Simulation summary

Compound, Method, Remark, Thermochemical threshold energy at 0 K [eV]
gas-phase dissociative electron attachment e⁻ + MoO2Cl(OMe) → MoO2Cl⁻ + OCH3, CCSD(T)//ωB97X-D3(BJ), not checked against measurements; some of this molecule's thresholds have a large triples correction; a ground state's spin is unsure, 1.84
the gas-phase dissociative ionization e⁻ + ZnMe(NHtBu) → Zn(NHtBu) + CH3⁺ + 2 e⁻, r2SCAN-D4//ωB97X-D3(BJ), not checked against measurements, 13.17
gas-phase dissociative ionization e⁻ + InH(OtBu) → InH⁺ + OtBu + 2 e⁻, r2SCAN-D4//ωB97X-D3(BJ), not checked against measurements, 9.89
the gas-phase ion-pair formation e⁻ + BHCl2 → BCl2⁺ + H⁻ + e⁻, CCSD(T)//ωB97X-D3(BJ), not checked against measurements, 11.08
gas-phase dissociative electron attachment e⁻ + Al(MeCp)Me2 → Al(MeCp)Me + CH3⁻, B2GP-PLYP-D3(BJ)//ωB97X-D3(BJ), not checked against measurements, 3.28
gas-phase dissociative electron attachment e⁻ + WPhCl5 → WCl5⁻ + Ph, B2GP-PLYP-D3(BJ)//ωB97X-D3(BJ), not checked against measurements, -1.45
the gas-phase ion-pair formation e⁻ + ZnMe2(PMe3) → ZnMe(PMe3)⁺ + CH3⁻ + e⁻, B2GP-PLYP-D3(BJ)//ωB97X-D3(BJ), not checked against measurements, 7.44
gas-phase ion-pair formation e⁻ + ZrCpMe → ZrMe⁺ + Cp⁻ + e⁻, r2SCAN-D4//ωB97X-D3(BJ), not checked against measurements, 8.92